[HSE06] α-Al2O3 in R-3c, rhombohedral, magnesium-silicon pair (Mg_Al–Si_Al) (remark: some electrons of Mg_Al–Si_Al(-4) may be the host's own; some electrons of Si_Al(-3) may be the host's own): binding energy of the complex (isolated defects minus complex) for Mg_Al (q = -1) + Si_Al (q = -3) -> (Mg_Al-Si_Al) (q = -4) = -0.60 eV
[PBE0] InGaZnO4 in P2/m, F on O's site next to Sn on In's site, an ordered alloy: binding energy of the complex (isolated defects minus complex) for F_O (q = +1) + Sn_In (q = +1) -> (F_O-Sn_In) (q = +2) = -0.55 eV
[r²SCAN] alpha-quartz SiO2, carbon-magnesium pair (C_O–Mg_Si) (remark: the host may rearrange around Mg_Si(0)): binding energy of the complex (isolated defects minus complex) for C_O (q = 0) + Mg_Si (q = 0) -> (C_O-Mg_Si) (q = 0) = 4.63 eV
[r²SCAN] beta-Si3N4, hafnium-phosphorus pair (Hf_Si–P_Si) (remark: some electrons of Hf_Si(-2) may be the host's own): binding energy of the complex (isolated defects minus complex) for Hf_Si (q = -2) + P_Si (q = -1) -> (Hf_Si-P_Si) (q = -3) = 1.39 eV
[PBE0] monoclinic HfO2 in P21/c, monoclinic, nitrogen-vacancy pair (N_O–V_O) (remark: the host may rearrange around N_O–v_O(+7); N_O–v_O(+7) may not be converged; N_O(+5) may not be converged): binding energy of the complex (isolated defects minus complex) for N_O (q = +5) + V_O (q = +2) -> (N_O-V_O) (q = +7) = -1.22 eV
[r²SCAN] sinoite (Si2N2O), aluminum-carbon pair (Al_Si–C_N): binding energy of the complex (isolated defects minus complex) for Al_Si (q = 0) + C_N (q = 0) -> (Al_Si-C_N) (q = 0) = -0.09 eV, binding energy of the complex (isolated defects minus complex) for Al_Si (q = -1) + C_N (q = 0) -> (Al_Si-C_N) (q = -1) = -0.37 eV, binding energy of the complex (isolated defects minus complex) for Al_Si (q = -1) + C_N (q = -1) -> (Al_Si-C_N) (q = -2) = -1.48 eV
[HSE06] monoclinic Ga2O3, magnesium-tin pair (Mg_Ga–Sn_Ga): binding energy of the complex (isolated defects minus complex) for Fermi level at the host's own trapped hole's level = 0.03 eV, binding energy of the complex (isolated defects minus complex) for EF at midgap = 0.48 eV, binding energy of the complex (isolated defects minus complex) for EF at the CBM = 0.48 eV, binding energy of the complex (isolated defects minus complex) for neutral pair from neutral constituents = 3.87 eV
[HSE06] wurtzite AlN in P63mc, S on N's site next to Zn on Al's site: binding energy of the complex (isolated defects minus complex) for EF at the VBM = 0.32 eV, binding energy of the complex (isolated defects minus complex) for EF at midgap = 1.02 eV, binding energy of the complex (isolated defects minus complex) for EF at the CBM = 0.71 eV, binding energy of the complex (isolated defects minus complex) for neutral pair from neutral constituents = 5.41 eV
[HSE06] wurtzite ZnO in P63mc, In on Zn's site next to In on Zn's site: binding energy of the complex (isolated defects minus complex) for EF at the VBM = -0.50 eV, binding energy of the complex (isolated defects minus complex) for EF at midgap = -0.50 eV, binding energy of the complex (isolated defects minus complex) for EF at the CBM = -0.50 eV, binding energy of the complex (isolated defects minus complex) for neutral pair from neutral constituents = -0.50 eV
[HSE06] zinc-blende InP in F-43m, Cd on In's site next to interstitial H: binding energy of the complex (isolated defects minus complex) for EF at the VBM = 0.82 eV, binding energy of the complex (isolated defects minus complex) for EF at midgap = 0.82 eV, binding energy of the complex (isolated defects minus complex) for EF at the CBM = 0.77 eV, binding energy of the complex (isolated defects minus complex) for neutral pair from neutral constituents = 2.17 eV
[r²SCAN] ZnTe, chlorine-vacancy pair (Cl_Te–V_Te) (remark: the host may rearrange around Cl_Te–v_Te(-1); the host may rearrange around Cl_Te(-1); v_Te can rearrange into a lower defect): binding energy of the complex (isolated defects minus complex) for Cl_Te (q = -1) + V_Te (q = 0) -> (Cl_Te-V_Te) (q = -1) = 1.24 eV
[HSE06] tungstenite (WS2) in P63/mmc, hexagonal, oxygen-vacancy pair (O_S–V_S): binding energy of the complex (isolated defects minus complex) for O_S (q = 0) + V_S (q = 0) -> (O_S-V_S) (q = 0) = 0.04 eV, binding energy of the complex (isolated defects minus complex) for O_S (q = 0) + V_S (q = -1) -> (O_S-V_S) (q = -1) = 0.05 eV